Computed values

One CH4 molecule in hydrogenated amorphous silicon carbide (a-SiC:H, 42 at.% H, Si40C44H60 cell) (lowest-energy interstitial site of one cell, centre 1.65 Å from the nearest pristine host atom, shortest nonbonded contact H···H 1.92 Å, static configuration) was studied in r²SCAN+rVV10 (remark: the glass is a bond-switching model), where its molecular Bader charge equals -0.02 e, its maximum bond length in the molecule equals 1.091 Å, its maximum displacement magnitude among the glass matrix atoms equals 0.91 Å and its glass strain energy equals 0.25 eV.
One H2 molecule in bond-switch-generated a-SiO2 of normal density (at rest in the lowest-energy site of one cell, centered 2.81 Å from the nearest atom of the pristine glass, shortest contact H–O 2.57 Å) was studied in r²SCAN+rVV10 (remark: the glass is a bond-switching model), where its molecular Bader charge equals 0.00 e, its length of the intramolecular bond (r_intra) equals 0.746 Å, its maximum displacement magnitude among the glass matrix atoms equals 0.04 Å and its glass strain energy equals 0.00 eV.
One triplet O2 molecule in Si4O5N2 (amorphous) (at one cell's bottleneck, in a ring of 6 Si, 1 N and 5 O atoms, centred 2.01 Å from the nearest atom of the undisturbed glass, closest contact O to O 2.48 Å, at the transition state) was studied in r²SCAN+rVV10 (remark: a learned potential made the glass; the search can miss sites where the gas takes an electron or reacts), where its molecular Bader charge equals -0.06 e, its on-molecule spin as a fraction of the free-molecule spin (S/S_free) equals 0.97, its length of the intramolecular bond (r_intra) equals 1.228 Å, its maximum displacement magnitude among the glass matrix atoms equals 0.45 Å and its glass strain energy equals 0.49 eV.
Within r²SCAN+rVV10, one triplet O2 molecule in amorphous hydrogenated silicon carbonitride (a-SiCN:H) containing 39 at.% hydrogen (Si36N22C28H54 model) (at rest in the lowest-energy site of one cell, centered 2.31 Å from the nearest atom of the pristine glass, shortest contact O–H 2.39 Å) (remark: the glass is a bond-switching model; the search can miss sites where the gas takes an electron or reacts) is found to have a molecular Bader charge of -0.05 e, an on-molecule spin as a fraction of the free-molecule spin (S/S_free) of 0.98, a length of the intramolecular bond (r_intra) of 1.226 Å, a maximum displacement magnitude among the glass matrix atoms of 0.30 Å and a glass strain energy of 0.02 eV.
One H2 molecule in amorphous SiO2 with one OH group to six Si (modelled as Si36O75H6) (at one cell's lowest site, centred 3.18 Å from the nearest atom of the undisturbed glass, closest contact H to O 2.96 Å, at rest) was studied in r²SCAN+rVV10 (remark: the glass is a bond-switching model), where its molecular Bader charge equals 0.00 e, its length of the intramolecular bond (r_intra) equals 0.747 Å, its maximum displacement magnitude among the glass matrix atoms equals 0.02 Å and its glass strain energy equals 0.00 eV.
Within r²SCAN+rVV10, one CH4 molecule in amorphous hydrogenated silicon carbonitride (a-SiCN:H) containing 21 at.% hydrogen (Si46N32C26H28 model) (at one cell's bottleneck, in a ring of 7 Si, 2 C and 5 N atoms, centred 0.42 Å from the nearest atom of the undisturbed glass, closest contact H to Si 1.86 Å, at the transition state) (remark: the glass is a bond-switching model; bonds of the glass change; for the intact gas, which may also react with the glass) is found to have a molecular Bader charge of -0.07 e, a maximum bond length in the molecule of 1.085 Å, a maximum displacement magnitude among the glass matrix atoms of 2.03 Å, a glass strain energy of 3.65 eV and a residual strain energy after gas removal of 1.90 eV.
Within r²SCAN+rVV10, one H2 molecule in ZrO2 (amorphous) (at rest in the lowest-energy site of one cell, centered 2.15 Å from the nearest atom of the pristine glass, shortest contact H–O 1.98 Å) (remark: a learned potential made the glass; for the intact gas, which may also react with the glass) is found to have a molecular Bader charge of -0.03 e, a length of the intramolecular bond (r_intra) of 0.752 Å, a maximum displacement magnitude among the glass matrix atoms of 0.17 Å and a glass strain energy of 0.10 eV.
Within r²SCAN+rVV10, one N2 molecule in borophosphosilicate glass with three B and two P to 14 Si (modelled as Si28B6P4O75) (at one cell's bottleneck, in a ring of 7 Si, 1 B, 3 P and 11 O atoms, centred 2.39 Å from the nearest atom of the undisturbed glass, closest contact N to O 2.58 Å, at the transition state) (remark: the glass is a bond-switching model) is found to have a molecular Bader charge of -0.01 e, a length of the intramolecular bond (r_intra) of 1.112 Å, a maximum displacement magnitude among the glass matrix atoms of 0.53 Å and a glass strain energy of 0.29 eV.
One H2 molecule in Nb2O5 (amorphous) (TS geometry at one supercell's bottleneck, ringed by 6 Nb and 6 O atoms and centred 2.01 Å from the nearest atom of the empty host, with a closest H–O contact of 2.27 Å) was studied in r²SCAN+rVV10 (remark: a learned potential made the glass; bonds of the glass change), where its molecular Bader charge equals 0.00 e, its length of the intramolecular bond (r_intra) equals 0.743 Å, its maximum displacement magnitude among the glass matrix atoms equals 0.62 Å and its glass strain energy equals 0.13 eV.
One H2O molecule in Ga2O3 (amorphous) (at the TS, bottleneck of one cell, d(center–nearest atom) = 1.86 Å in the unperturbed host, guest–host d_min = 1.37 Å for H···O) was studied in r²SCAN+rVV10 (remark: a learned potential made the glass; for the intact gas, which may also react with the glass; the gas reacts beyond the saddle; one of the path's saddles is unconfirmed, so the barrier may be too low), where its molecular Bader charge equals 0.00 e, its maximum bond length in the molecule equals 1.037 Å, its maximum displacement magnitude among the glass matrix atoms equals 0.62 Å and its glass strain energy equals 2.00 eV.
Within r²SCAN+rVV10, one N2 molecule in a-SiN:H ([H] = 20 at.%, cell composition Si44N62H26) (at rest in the lowest-energy site of one cell, centered 2.9 Å from the nearest atom of the pristine glass, shortest contact N–H 2.42 Å) (remark: the glass is a bond-switching model; for the intact gas, which may also react with the glass) is found to have a molecular Bader charge of -0.02 e, a length of the intramolecular bond (r_intra) of 1.112 Å, a maximum displacement magnitude among the glass matrix atoms of 0.03 Å and a glass strain energy of 0.00 eV.
Within r²SCAN+rVV10, one N2 molecule in amorphous SiOCN with 11% H (modelled as Si40O40N18C10H14) (at one cell's bottleneck, in a ring of 8 Si, 1 C, 2 N and 5 O atoms, centred 2.14 Å from the nearest atom of the undisturbed glass, closest contact N to H 2.38 Å, at the transition state) (remark: the glass is a bond-switching model; for the intact gas, which may also react with the glass) is found to have a molecular Bader charge of -0.03 e, a length of the intramolecular bond (r_intra) of 1.112 Å, a maximum displacement magnitude among the glass matrix atoms of 0.25 Å and a glass strain energy of 0.10 eV.
Within r²SCAN+rVV10, one H2O molecule in TiO2 (amorphous) (at rest in the lowest-energy site of one cell, centered 2.39 Å from the nearest atom of the pristine glass, shortest contact H–O 1.56 Å) (remark: a learned potential made the glass; for the intact gas, which may also react with the glass) is found to have a molecular Bader charge of 0.00 e, a maximum bond length in the molecule of 1.001 Å, a maximum displacement magnitude among the glass matrix atoms of 0.23 Å and a glass strain energy of 0.54 eV.
Within r²SCAN+rVV10, one HCl molecule in threefold-coordinated (sp²) amorphous BN (at rest in the lowest-energy site of one cell, centered 3.07 Å from the nearest atom of the pristine glass, shortest contact H–N 1.77 Å) (remark: the glass is a bond-switching model; for the intact gas, which may also react with the glass) is found to have a molecular Bader charge of -0.08 e, a length of the intramolecular bond (r_intra) of 1.356 Å, a maximum displacement magnitude among the glass matrix atoms of 0.13 Å and a glass strain energy of 0.11 eV.
Within r²SCAN+rVV10, one triplet O2 molecule in amorphous silicon oxycarbide with 9% C and no H (modelled as Si42C10O64) (at one cell's lowest site, centred 3.1 Å from the nearest atom of the undisturbed glass, closest contact O to O 3.02 Å, at rest) (remark: the glass is a bond-switching model; the search can miss sites where the gas takes an electron or reacts) is found to have a molecular Bader charge of -0.01 e, an on-molecule spin as a fraction of the free-molecule spin (S/S_free) of 0.99, a length of the intramolecular bond (r_intra) of 1.223 Å, a maximum displacement magnitude among the glass matrix atoms of 0.02 Å and a glass strain energy of 0.00 eV.
Within r²SCAN+rVV10, one CO molecule in porous organosilicate glass (SiCOH) with two methyl groups to three Si (modelled as Si27C18O45H54) (at one cell's bottleneck, centred 3.03 Å from the nearest atom of the undisturbed glass, closest contact O to H 2.97 Å, at the transition state) (remark: the glass is a bond-switching model; the gas only turns or shifts at the saddle; the top is approximate, as no saddle converged) is found to have a molecular Bader charge of -0.01 e, a length of the intramolecular bond (r_intra) of 1.136 Å, a maximum displacement magnitude among the glass matrix atoms of 0.15 Å and a glass strain energy of 0.00 eV.
One H2 molecule in hydrogenated amorphous silicon (a-Si:H) containing 10% hydrogen (H12Si108 supercell) (at one cell's bottleneck, in a ring of 12 Si atoms, centred 1.46 Å from the nearest atom of the undisturbed glass, closest contact H to H 1.70 Å, at the transition state) was studied in r²SCAN+rVV10 (remark: a learned potential made the glass; for the intact gas, which may also react with the glass), where its molecular Bader charge equals -0.05 e, its length of the intramolecular bond (r_intra) equals 0.744 Å, its maximum displacement magnitude among the glass matrix atoms equals 0.47 Å and its glass strain energy equals 0.32 eV.
Within r²SCAN+rVV10, one H2 molecule in amorphous TiSi2O6 (at one cell's lowest site, centred 2.84 Å from the nearest atom of the undisturbed glass, closest contact H to O 2.82 Å, at rest) (remark: a learned potential made the glass; bonds of the glass change; counted from a lower form of the glass) is found to have a molecular Bader charge of 0.00 e, a length of the intramolecular bond (r_intra) of 0.746 Å, a maximum displacement magnitude among the glass matrix atoms of 0.57 Å and a glass strain energy of 0.00 eV.
One Cl2 molecule in Si32C16O48H32 supercell representing OSG (SiCOH) with one CH2 bridge per three oxygen bridges (saddle point at one cell's bottleneck, ring of 8 Si + 1 C + 7 O, center 1.45 Å from the closest atom of the pristine glass, closest contact d(Cl–H) = 2.40 Å) was studied in r²SCAN+rVV10 (remark: the glass is a bond-switching model; for the intact gas, which may also react with the glass), where its molecular Bader charge equals 0.00 e, its length of the intramolecular bond (r_intra) equals 1.974 Å, its maximum displacement magnitude among the glass matrix atoms equals 1.13 Å and its glass strain energy equals 0.51 eV.
One CO2 molecule in OSG (SiCOH) with one methyl group per three Si atoms (modeled as Si30C10O55H30) (at the TS, bottleneck of one cell, d(center–nearest atom) = 2.36 Å in the unperturbed host, guest–host d_min = 2.35 Å for O···H) was studied in r²SCAN+rVV10 (remark: the glass is a bond-switching model; one of the path's saddles is unconfirmed, so the barrier may be too low), where its molecular Bader charge equals -0.04 e, its maximum bond length in the molecule equals 1.168 Å, its maximum displacement magnitude among the glass matrix atoms equals 1.38 Å and its glass strain energy equals 0.47 eV.
Within r²SCAN+rVV10, one N2 molecule in fluorosilicate glass (SiOF) with 7 atomic percent fluorine (model composition Si36F8O68) (at rest in the lowest-energy site of one cell, centered 2.98 Å from the nearest atom of the pristine glass, shortest contact N–F 3.07 Å) (remark: the glass is a bond-switching model) is found to have a molecular Bader charge of 0.00 e, a length of the intramolecular bond (r_intra) of 1.112 Å, a maximum displacement magnitude among the glass matrix atoms of 0.22 Å and a glass strain energy of 0.00 eV.
Within r²SCAN+rVV10, one H2O molecule in Zr2Al2O7 (amorphous) (at rest in the lowest-energy site of one cell, centered 2.37 Å from the nearest atom of the pristine glass, shortest contact H–O 1.56 Å) (remark: a learned potential made the glass; for the intact gas, which may also react with the glass) is found to have a molecular Bader charge of -0.08 e, a maximum bond length in the molecule of 1.009 Å, a maximum displacement magnitude among the glass matrix atoms of 0.20 Å and a glass strain energy of 0.51 eV.
One H2 molecule in amorphous MgSiO3 (at one cell's lowest site, centred 2.45 Å from the nearest atom of the undisturbed glass, closest contact H to Mg 2.43 Å, at rest) was studied in r²SCAN+rVV10 (remark: a learned potential made the glass), where its molecular Bader charge equals -0.01 e, its length of the intramolecular bond (r_intra) equals 0.751 Å, its maximum displacement magnitude among the glass matrix atoms equals 0.07 Å and its glass strain energy equals 0.02 eV.
Within r²SCAN+rVV10, one NH3 molecule in amorphous Si28B24N54C8H10 cell representing SiBCN with 8 at.% H (saddle-point configuration, bottleneck ring of one model cell (3 Si, 4 B, 1 C, 6 N), center-to-nearest-atom distance 1.67 Å in the undisturbed glass, minimum contact distance 1.84 Å (H···N)) (remark: the glass is a bond-switching model; for the intact gas, which may also react with the glass; a lower path may be missing) is found to have a molecular Bader charge of -0.02 e, a maximum bond length in the molecule of 1.017 Å, a maximum displacement magnitude among the glass matrix atoms of 0.77 Å and a glass strain energy of 0.67 eV.